clean p(2×2)-reconstructed Ge(100) surface with asymmetric dimers, band of the rock of CH3 bonded to N (the 2nd highest in wavenumber of 3 such; 4 modes per cell) at the reacting site after the step Hf(NMe2)4 → Hf(NMe2)3* + NMe2*, A_cell = 1.3 nm²
functional: r²SCAN+rVV10
remark: the product may have lower forms
harmonic wavenumber of the band's lowest mode: 1138 cm-1
harmonic wavenumber of the band's highest mode: 1166 cm-1
harmonic wavenumber (as seen by a field normal to the surface): 1143 cm-1
harmonic wavenumber (as seen by a field parallel to the surface): 1150 cm-1

amorphous Ga-Zn oxide (Ga:Zn = 1:1), O atom (bonded to 2 Ga and 1 Zn; 2.99 Å from the defect) at an O vacancy holding one H (charge +1; as H on metal; the missing O was bonded to 2 Ga and 2 Zn; nearest metals Ga at 1.8 Å, Ga at 2.1 Å, Zn at 2.4 Å, Zn at 2.4 Å and Zn at 3.5 Å)
functional: DFT (r2SCAN)
remark: such values missed their lab check; a learned potential made the glass
quadrupole coupling C_Q of ¹⁷O: 5.70 MHz
field-gradient asymmetry η: 0.38

a-InGaZnO (In:Ga:Zn = 2:1:2), O atom (neighbours Ga at 1.86 Å (which has 5 O), Zn at 1.89 Å (5 O), Zn at 1.90 Å (4 O); 3.94 Å from the defect) at an O vacancy (charge +2; the missing O was bonded to 3 In and 1 Zn; nearest metals Zn at 2.0 Å, In at 2.2 Å, In at 2.6 Å, Zn at 2.8 Å and In at 3.2 Å), broadening width 1 eV, energies corrected to reproduce the experimental peak in ZnO
functional: r²SCAN with half a core hole
remark: not checked against measurements; a learned potential made the glass
peak cross-section of the O K-edge absorption (1st of 6 peaks): 1.01 Mb
peak cross-section of the O K-edge absorption (2nd of 6 peaks): 1.08 Mb
peak cross-section of the O K-edge absorption (3rd of 6 peaks): 0.79 Mb
peak cross-section of the O K-edge absorption (4th of 6 peaks): 0.61 Mb
peak cross-section of the O K-edge absorption (5th of 6 peaks): 0.62 Mb
peak cross-section of the O K-edge absorption (6th of 6 peaks): 0.53 Mb

anatase (titania), Co at the Ti position (Co_{Ti}), spin magnetic moments of 3 and 2 μB in charge states +2 and +1, respectively, metastable in charge state +1
functional: DFT (r2SCAN)
remark: the same atoms are lower as another defect; the spin is unsure
mass-weighted displacement ΔQ between the charge states (+2/+1): 2.60 amu^½ Å
largest displacement of an atom between the charge states (+2/+1): 0.22 Å

AlCl2I* → AlClI* + Cl* step on a η2-CuAl(001) slab with Al/Cu termination, Miller indices referred to axes b < c < a
functional: harmonic transition-state theory on rev-vdW-DF2
remark: this method missed its lab check on barriers; the saddle is mainly another motion than the bond's breaking
log10 of the forward rate constant in s⁻¹ (200 °C): 8.7
log10 of the forward rate constant in s⁻¹ (300 °C): 9.5
log10 of the forward rate constant in s⁻¹ (400 °C): 10.1
log10 of the backward rate constant in s⁻¹ (300 °C, per site at unit coverages): 9.5
log10 of the reaction probability per collision from the gas (300 °C): 0.0

a-InGaZnO (In:Ga:Zn = 1:2:1), Ga atom (bonded to 4 O; to 5 O without the defect; 2.28 Å from the defect) at an O vacancy (charge +2; the missing O was bonded to 1 In, 2 Ga and 1 Zn; nearest metals In at 2.2 Å, Ga at 2.3 Å, Ga at 2.3 Å, Zn at 2.4 Å and Ga at 3.2 Å)
functional: DFT (r2SCAN)
remark: such values missed their lab check; a learned potential made the glass; includes a lasting rearrangement of the glass
quadrupole coupling C_Q of ⁷¹Ga: -9.9 MHz
field-gradient asymmetry η: 0.75

near-interface O_N in the SiO2/Si3N4 system, 3-coordinated site (all Si) in amorphous Si3N4, 0.5 Å away from interface 2
functional: DFT (r2SCAN)
remark: one site in one model; shallow levels aren't counted
stable charge with the Fermi level at the VBM of amorphous Si3N4: 1 e
stable charge with the Fermi level at the CBM of amorphous Si3N4: -1 e

the first transition state in the aqueous cleavage of the Si-N bond of SiF3-N(SiH3)2 (a cluster model of silicon nitride) by HF, no further explicit waters, etchant at 1 mol/L, associative path; at this point: Si-F forms and H transfer
functional: ωB97M-V/SMD//B3LYP-D4
Si-N Wiberg bond order (bond to the leaving group): 0.65
intrinsic atomic orbital charge on the central Si: 2.07 e
intrinsic atomic orbital charge on the leaving N: -1.21 e
Si-F Wiberg bond order (forming bond): 0.18

the reaction Al(N(CH3)2)2(EtCp)* → Al(N(CH3)2)(EtCp)* + N(CH3)2* on Al/Ir-terminated IrAl(110)
functional: harmonic transition-state theory on optB88-vdW//rev-vdW-DF2
remark: the same calculation in rev-vdW-DF2 missed its lab check on barriers; an adsorbate's ring lies on the surface, and has nearly left its metal
log10 of the forward rate constant in s⁻¹ (200 °C): 1.7
log10 of the forward rate constant in s⁻¹ (300 °C): 3.7
log10 of the forward rate constant in s⁻¹ (400 °C): 5.1
log10 of the backward rate constant in s⁻¹ (300 °C, per site at unit coverages): 3.2

hydroxylated wurtzite ZnO(0001) (5.6 bridging OH/nm²), surface O atom (bonded to Zn, and to Si of the adsorbate; accepting an H bond from O; 0.6 Å above the adsorbate-free surface's top heavy atom) beside reacted trisilylamine (split into H8NSi3 (on O and Zn) and H (on Zn)), coverage = 0.92/nm2
functional: PBEsol ΔSCF on r²SCAN+rVV10 geometries
remark: its lab check passed, but had no case like this; the slab has an unscreened polarization field; the slab's own field lowers the top's lines by roughly 0.2 eV against the substrate's; other products may be lower
core-level O 1s binding energy (from the vacuum level of the adsorbate-free surface, calibrated to one measured line): 533.97 eV
core-level O 1s binding-energy shift (relative to the substrate's own line): 0.45 eV

F_O defect in a-Ga-Zn-O (Ga/Zn = 1/5), original O-site coordination: 1 Ga + 2 Zn at 1.81, 1.86 and 1.92 Å, respectively
functional: hybrid DFT (HSE06)
remark: a learned potential made the glass; not checked against measurements; one site in one model
Fermi level, counted upwards from the conduction band minimum, at which the ion takes two electrons and parts into a neutral O vacancy and a distant ion (charge +1): 0.10 eV

clean Co(0001), C atom (in CH3; bonded to 3 H, and to 3 Co of the surface) of the adsorbed product of the step OMe* → O* + CH3* (earlier: OMe is adsorbed alone), coverage = 1.19/nm2
functional: RPBE ΔSCF on r²SCAN+rVV10 geometries
remark: not checked against measurements; the product may have lower forms
core-level C 1s binding-energy shift (relative to C bonded to 3 H and O in gaseous MeOH, after adding the adsorbate-free surface's work function): -3.95 eV

amorphous In-Ga oxide (In:Ga = 1:1), O atom (bonded to 3 In; to 4 In without the defect; 2.40 Å from the defect) at an O vacancy holding one H (charge +1; as H on metal; the missing O was bonded to 3 In and 1 Ga; nearest metals In at 2.5 Å, In at 2.5 Å, In at 2.7 Å, Ga at 2.7 Å and In at 3.0 Å)
functional: LAK on r²SCAN geometries
remark: such values missed their lab check; a learned potential made the glass; includes a lasting rearrangement of the glass
quadrupole coupling C_Q of ¹⁷O: 4.05 MHz

α-cristobalite SiO2(101) with 4.9 single silanols per nm², etch step (*O)SiF(CH3)2 + HF(g) + H2O(g) → *OH + H2O(g) + SiF2(CH3)2(g) (HF breaking the last Si-O back bond, with H2O as the proton's relay), 1.63 nm² cell
functional: transition-state theory on RPBE//r²SCAN+rVV10
remark: r2SCAN+rVV10 missed its lab check on barriers
log10 of the rate constant of crossing the barrier in s⁻¹ (from the adsorbed state, 25 °C): -7.6
log10 of the rate constant of crossing the barrier in s⁻¹ (from the adsorbed state, 250 °C): 0.8
log10 of the rate constant of crossing the barrier in s⁻¹ (from the adsorbed state, 600 °C): 5.2

one H atom on free-standing monolayer 1H-MoS2 with one S vacancy in the upper face
functional: HSE06-D3(BJ) on r²SCAN+rVV10 geometries
remark: r2SCAN+rVV10 missed the one such barrier measured; partly strain, at r2SCAN+rVV10's lattice constant
barrier to pass through the sheet from where it lands (from above): 2.07 eV
barrier to pass through the sheet from where it lands (from below): 0.88 eV
energy relative to the free atom (at the transition state for passing through): -0.71 eV
energy relative to ½ H2 (at the transition state for passing through): 1.55 eV
energy relative to an adatom on the pristine sheet (at the transition state for passing through): 0.06 eV

c-boron monophosphide, Na at the B position (Na_{B}), q = +1, S = 1/2, Na relaxed off-site, no electron-phonon scattering, defect density 1e20 cm⁻³
functional: r²SCAN + T-matrix and Boltzmann transport
remark: this method missed its lab check on dopants that give free carriers; leaves out scattering by the defect's spin or reorientation; rough, as its spin state depends on the k-points; rough, as an atom is too loosely held to be harmonic; its structure depends on the supercell's size
lattice thermal conductivity at 300 K (free paths limited by boundaries to 20 nm): 25.0 W/(m K)
lattice thermal conductivity at 300 K (free paths limited by boundaries to 100 nm): 52.4 W/(m K)
lattice thermal conductivity at 300 K (free paths limited by boundaries to 1000 nm): 84.9 W/(m K)

gas-phase dissociation La(OH)(OEt)2⁺ → La(OEt)2⁺ + OH
functional: ωB97M-V//ωB97X-D3(BJ)
remark: not checked against measurements
dissociation energy at 0 K: 1.71 eV

gaseous CoCp(CO)(OH2)⁺, doublet, cation of: aqua(carbonyl)(cyclopentadienyl)cobalt
functional: ωB97X-D3(BJ)
zero-point energy: 3.226 eV

monoclinic zirconium oxide, Ge–C defect pair (Ge_{Zr}–C_{O}), charge +1, spin 1/2, on the O site with 4 Zr at a mean 2.21 Å, about C1 symmetry, nucleus: O with 3 Zr at 2.09 to 2.22 Å, 2.83 Å from the atom with the most spin
functional: hybrid DFT (HSE06)
remark: this charge is never the stable one
isotropic ¹⁷O hyperfine coupling a: -5.25 MHz
axial ¹⁷O hyperfine coupling b (A∥ = a + 2b): -1.39 MHz
quadrupole coupling eQVzz/h of ¹⁷O: 0.87 MHz
field-gradient asymmetry η: 0.50
net spin on the atom (in its Voronoi cell): 0.009 electrons
net s spin on the atom (in its PAW sphere): 0.001 electrons

hydroxylated (-111)-oriented monoclinic HfO2 surface with 2.3 × 10¹⁴ terminal and 2.3 × 10¹⁴ bridging OH per cm², band of the antisymmetric Hf-O stretch of O bonded to three Hf (mixed with the antisymmetric Hf-O stretch of O bonded to two Hf; skeletal bend at Hf bonded to seven O; one mode per cell) at the reacting site after the step O-H* + O-Hf(OH)3* → (O)2Hf(OH)2* + H2O (earlier: HfCl4 binds at O-H and loses Cl as HCl, then H2O replaces the grafted group's Cl with OH, releasing HCl (three times)), A_cell = 1.3 nm²
functional: rev-vdW-DF2
remark: such values missed their lab check in r2SCAN+rVV10; the product may have lower forms
harmonic wavenumber: 816 cm-1

gaseous NbO2Br, name: bromodioxoniobium
functional: binary-encounter-Bethe (BEB) theory on Hartree-Fock orbitals with an ωB97M-V threshold
remark: not checked against measurements
total electron-impact ionization cross section at 12 eV: 0.0903 Å²

dissociation of adsorbed H2 into 2 H adatoms on Rh(211) at a Cp coverage of 2.2 nm⁻², lateral cell area: 1.78 nm²
functional: optB88-vdW//rev-vdW-DF2
remark: the same calculation in rev-vdW-DF2 missed its lab check on clean surfaces' barriers; the layer rearranges into a higher form than its reference, and a lower one may exist; the clean surface's cell may differ in width
energy of the transition state less that on the clean surface, both relative to the gas: 0.70 eV

bare MgO(100) surface, ordered monolayer of the thiol C6H6S (R-SH → RS* + H*, R = phenyl, H* on a surface anion)
functional: rev-vdW-DF2
remark: not checked against measurements; a small difference, which magnifies errors; at one density or more, protons moved, so the layer isn't quite the equation's product
reaction energy per added molecule (on going from 3.25 to 3.79 per nm², negative if favourable): -0.8 eV
reaction energy per added molecule (on going from 3.79 to 4.55 per nm², negative if favourable): -0.9 eV

Si0.5Ge0.5(100)-(2×1), with one H on each dimer atom, surface Si atom (bonded to 2 Si and Ge, and to Sn of the adsorbate; 0.1 Å below the adsorbate-free surface's top heavy atom) beside the adsorbed product of the step Si-H* + Sn(NMe2)4 → Si-Sn(NMe2)3* + HNMe2, coverage 0.82 per nm²
functional: r²SCAN ΔSCF on r²SCAN+rVV10 geometries
remark: its lab check passed, but had no case like this; one random arrangement of the alloy; the product may have lower forms
core-level Si 2p3/2 binding energy (from the vacuum level of the adsorbate-free surface, calibrated to one measured line): 104.01 eV
core-level Si 2p3/2 binding-energy shift (relative to the substrate's own line): 0.05 eV
initial-state part of the Si 2p3/2 shift (relative to the substrate's own line): 0.02 eV
final-state (screening) part of the Si 2p3/2 shift (relative to the substrate's own line): 0.03 eV

adlayer of MeCp on Al-terminated D023-ZrAl3(110), lateral cell area: 2.45 nm²
functional: rev-vdW-DF2
remark: not checked against measurements
mean formation energy per adsorbate (2.9 per nm², against CH4(g) and H2(g)): 5.50 eV
mean formation energy per adsorbate (4.1 per nm², against CH4(g) and H2(g)): 5.77 eV
mean formation energy per adsorbate (4.5 per nm², against CH4(g) and H2(g)): 6.01 eV

palladium (Pd) (space group Fm-3m), 1/2⟨110⟩ dislocation with an angle of 60° between its Burgers vector and line direction, Burgers vector b = 1/2⟨110⟩, line direction ξ = ⟨110⟩, glide on (111), dipole supercell, d_core–core = 24 Å
functional: DFT (PBEsol)
remark: not checked against measurements; includes a splitting whose width the cell sets
core energy (core radius b): 0.120 eV/Å

gaseous MoCl3(OEt), name: trichloro(ethoxo)molybdenum
functional: G0W0@ωB97X-D3(BJ)//ωB97X-D3(BJ)
remark: not checked against measurements
binding energy of occupied level 13 (counted from the highest, with levels of like energy grouped): 13.4 eV
binding energy of occupied level 14 (counted from the highest, with levels of like energy grouped): 13.5 eV
binding energy of occupied level 15 (counted from the highest, with levels of like energy grouped): 14.5 eV
binding energy of occupied level 16 (counted from the highest, with levels of like energy grouped): 15.8 eV
binding energy of occupied level 17 (counted from the highest, with levels of like energy grouped): 16.8 eV
binding energy of occupied level 18 (counted from the highest, with levels of like energy grouped): 17.2 eV

β-Si3N4 (0001) face with 6.0 Si–H/nm² plus 6.0 NH/nm², one impact of a neutral 25 eV Ar atom, incidence normal to the surface, impact site 0.1 Å from the uppermost Si atom, passing 0.90 Å from H sitting 1.0 Å above the top and 0.10 Å from Si sitting 0.1 Å below the top, target at 0 K, taken at the strongest force on the projectile
functional: r²SCAN+rVV10 on r²SCAN geometries
remark: not checked against measurements; one trajectory, not a mean
potential energy (relative to the slab at rest and the projectile far away): 14.47 eV

H impurity in a Σ3 [1-10](112) symmetric tilt boundary of FCC Ir, interstitial site, solute coverage 2.76 atoms/nm²
functional: PBEsol + Landauer transport
remark: the same calculation in r2SCAN missed its lab check on pure metals' clean boundaries; may not be converged; the boundary changed form in its last relaxation
specific resistance added to the clean boundary's: -0.031 fΩ m²
specific resistance: 0.532 fΩ m²
mean electron reflection probability: 51.7 %
Landauer conductance per area: 0.9718 ×10¹⁵ S/m²

Mg-doped 3C-SiC (F-43m) with 6.25% of the Si sites substituted (3.0×10²¹ cm⁻³), neutral dopants arranged periodically, fixed undoped r2SCAN cell, without spin-orbit interaction
functional: DFT (r2SCAN)
remark: not checked against measurements; its carriers are neither clearly free nor bound; the valence band edge is ill-defined
calculated mean energy of the second-lowest minority-spin impurity band in the gap (above the valence band edge): 0.48 eV
calculated bottom of the second-lowest minority-spin impurity band in the gap (above the valence band edge): 0.32 eV
calculated top of the second-lowest minority-spin impurity band in the gap (above the valence band edge): 0.70 eV
filling of the second-lowest minority-spin impurity band in the gap: 5 %
share on Mg of the second-lowest minority-spin impurity band in the gap: 5 %
share on Mg's neighbors of the second-lowest minority-spin impurity band in the gap: 46 %

Hf0.25Zr0.75O2:Ti (Pca2₁, Ti on 6.25% of cation sites), zero pressure, one Zr23Hf7Ti2O64 SQS
functional: DFT (r2SCAN)
mean static permittivity (at fixed strain): 27.5
static permittivity along the long axis a (at fixed strain): 22.7
static permittivity along b (at fixed strain): 29.9
static permittivity along the polar axis c (at fixed strain): 30.1

a shorted capacitor of polar (Pca21) Hf0.5Zr0.5O2 (001) between Mo(110) electrodes, 8 cation planes thick, ordered alloy, bcc Mo strained to fit the film, single domain, polarization counted from cubic fluorite, with Si in place of all the outermost cations at its top interface, at the top electrode
functional: RPBE on r²SCAN+rVV10 geometries
remark: the same calculation in r2SCAN+rVV10 missed its lab check; an interface reacted; includes any change in the interface's bonding
change in the electron barrier on polarization switching (pointing away from the electrode minus toward it): 0.67 eV